Compound, Space group, System, Functional, Remark, Result
rhombohedral MgHgSeTe, "R3m, #160", uniaxial [1-100] strain of -3%, MACE-MPA-0 (machine-learned potential), without LO-TO splitting, top optical phonon 229 cm-1
rhombohedral BiSb3Se2Te4, "R3m, #160", -, PBE+D3(BJ), -, volume 30 Å³/atom
monoclinic TeSe5, "C2, #5", ε_biax = +1% in the (010) plane, PBEsol, -, volume 26 Å³/atom
orthorhombic Ta2O5 (tantala), "Pmmn, #59", ε_biax = +0.5% in the (100) plane, PBE, -, mean electron mass 0.45 m_e